Computed values

Calculations on PdSBr₃ in C2/c with r2SCAN+rVV10 yield a mean Bader charge (Pd) of 0.63 e, a mean Bader charge (S) of 0.06 e and a mean Bader charge (Br) of -0.23 e.

With r2SCAN+U, we obtain for Rb₃SrPu₂O₉ in Cm a mean Bader charge (Rb) of 0.86 e, a mean Bader charge (Sr) of 1.64 e, a mean Bader charge (Pu) of 2.70 e and a mean Bader charge (O) of -1.07 e.

With r2SCAN meta-GGA, we obtain for Sr₂RhO₄ in I4/mmm a mean Bader charge (Sr) of 1.60 e, a mean Bader charge (Rh) of 1.62 e and a mean Bader charge (O) of -1.21 e.

With r2SCAN meta-GGA, we obtain for Pd₆SnAs in P4/mmm a mean Bader charge (Pd) of -0.17 e, a mean Bader charge (Sn) of 0.88 e and a mean Bader charge (As) of 0.14 e.

With r2SCAN+U, we obtain for Mg₃₀NiAlO₃₂ in P4/mmm a mean Bader charge (Mg) of 1.74 e, a mean Bader charge (Ni) of 0.64 e, a mean Bader charge (Al) of 2.57 e and a mean Bader charge (O) of -1.74 e.

Calculations on RuCuZn in P4/nmm with r2SCAN meta-GGA yield a mean Bader charge (Ru) of -0.13 e, a mean Bader charge (Cu) of -0.08 e and a mean Bader charge (Zn) of 0.21 e.

With r2SCAN meta-GGA, we obtain for Gd in Cmme a mean Bader charge (Gd) of 0.00 e.

Calculations on MgZrTi₂ in P4mm with r2SCAN meta-GGA yield a mean Bader charge (Mg) of 1.13 e, a mean Bader charge (Zr) of -0.66 e and a mean Bader charge (Ti) of -0.23 e.

With r2SCAN meta-GGA, we obtain for Fe₂ZrAl in Pmma a mean Bader charge (Fe) of -0.77 e, a mean Bader charge (Zr) of 1.31 e and a mean Bader charge (Al) of 0.22 e.

With r2SCAN meta-GGA, we obtain for HfWMn2 in P4/mmm a mean Bader charge (Hf) of 1.21 e, a mean Bader charge (W) of 0.04 e and a mean Bader charge (Mn) of -0.63 e.

Calculations on CsRaPSe4 in P21/m with r2SCAN+rVV10 yield a mean Bader charge (Cs) of 0.82 e, a mean Bader charge (Ra) of 1.50 e, a mean Bader charge (P) of 0.54 e and a mean Bader charge (Se) of -0.72 e.

Calculations on SrYCu₂O₅ in P4/mmm with r2SCAN meta-GGA yield a mean Bader charge (Sr) of 1.64 e, a mean Bader charge (Y) of 2.24 e, a mean Bader charge (Cu) of 1.23 e and a mean Bader charge (O) of -1.27 e.

Calculations on ScHf₃Cu₂ in P4mm with r2SCAN meta-GGA yield a mean Bader charge (Sc) of 1.27 e, a mean Bader charge (Hf) of 0.50 e and a mean Bader charge (Cu) of -1.25 e.

With r2SCAN meta-GGA, we obtain for Ti₅Co₄Zn in P4/mmm a mean Bader charge (Ti) of 1.27 e, a mean Bader charge (Co) of -1.33 e and a mean Bader charge (Zn) of -1.03 e.

Calculations on Sc₄IrPd₂Zn in R3̄m with r2SCAN meta-GGA yield a mean Bader charge (Sc) of 1.58 e, a mean Bader charge (Ir) of -2.17 e, a mean Bader charge (Pd) of -1.59 e and a mean Bader charge (Zn) of -0.98 e.

Calculations on Heusler Co2TiAl in Fm-3m with r2SCAN meta-GGA yield a mean Bader charge (Co) of -1.53 e, a mean Bader charge (Ti) of 1.37 e and a mean Bader charge (Al) of 1.70 e.

Calculations on CsCl-type HoMg with r2SCAN meta-GGA yield a mean Bader charge (Ho) of 0.70 e and a mean Bader charge (Mg) of -0.70 e.

With r2SCAN meta-GGA, we obtain for Y₃Mg₂VS₈ in R3̄m a mean Bader charge (Y) of 2.04 e, a mean Bader charge (Mg) of 1.69 e, a mean Bader charge (V) of 1.60 e and a mean Bader charge (S) of -1.39 e.

Calculations on Ti5Ru3 in P4/mmm with r2SCAN meta-GGA yield a mean Bader charge (Ti) of 1.00 e and a mean Bader charge (Ru) of -1.64 e.

With r2SCAN meta-GGA, we obtain for Sr₅Co₂N₄ in P4/ncc a mean Bader charge (Sr) of 1.40 e, a mean Bader charge (Co) of 0.02 e and a mean Bader charge (N) of -1.76 e.

Calculations on Ti₂CAs in P6₃/mmc with r2SCAN meta-GGA yield a mean Bader charge (Ti) of 1.59 e, a mean Bader charge (C) of -2.01 e and a mean Bader charge (As) of -1.18 e.

Calculations on VMn₂Zn in P4/mmm with r2SCAN meta-GGA yield a mean Bader charge (V) of 0.52 e, a mean Bader charge (Mn) of -0.03 e and a mean Bader charge (Zn) of -0.46 e.

With r2SCAN meta-GGA, we obtain for K₄NaF₅ in R3̄m a mean Bader charge (K) of 0.87 e, a mean Bader charge (Na) of 0.90 e and a mean Bader charge (F) of -0.87 e.

With r2SCAN meta-GGA, we obtain for YPtAl₅ in P4/mmm a mean Bader charge (Y) of 1.31 e, a mean Bader charge (Pt) of -4.62 e and a mean Bader charge (Al) of 0.66 e.

Calculations on La₂PdIn₃ in Pmm2 with r2SCAN meta-GGA yield a mean Bader charge (La) of 1.44 e, a mean Bader charge (Pd) of -1.10 e and a mean Bader charge (In) of -0.59 e.

With r2SCAN meta-GGA, we obtain for SrPd₂GeSb in P4/nmm a mean Bader charge (Sr) of 1.42 e, a mean Bader charge (Pd) of -0.66 e, a mean Bader charge (Ge) of 0.00 e and a mean Bader charge (Sb) of -0.11 e.

With r2SCAN meta-GGA, we obtain for CoNi₅Pt₂ in C2/m a mean Bader charge (Co) of 0.47 e, a mean Bader charge (Ni) of 0.17 e and a mean Bader charge (Pt) of -0.67 e.

Calculations on Ca₄Au₃ in R3̄m with r2SCAN meta-GGA yield a mean Bader charge (Ca) of 1.34 e and a mean Bader charge (Au) of -1.79 e.

Calculations on UAu₂ in P6/mmm with r2SCAN meta-GGA yield a mean Bader charge (U) of 1.52 e and a mean Bader charge (Au) of -0.76 e.

Calculations on LiEuGe₂ in Pnma with r2SCAN meta-GGA yield a mean Bader charge (Li) of 0.85 e, a mean Bader charge (Eu) of 1.32 e and a mean Bader charge (Ge) of -1.09 e.

Calculations on Ti3NiAl3Si2 in P-62m with r2SCAN meta-GGA yield a mean Bader charge (Ti) of 1.27 e, a mean Bader charge (Ni) of -3.39 e, a mean Bader charge (Al) of 1.56 e and a mean Bader charge (Si) of -2.56 e.

With r2SCAN+U, we obtain for A-site-ordered perovskite ErCu₃Fe₄O₁₂ a mean Bader charge (Er) of 2.24 e, a mean Bader charge (Cu) of 1.27 e, a mean Bader charge (Fe) of 1.93 e and a mean Bader charge (O) of -1.15 e.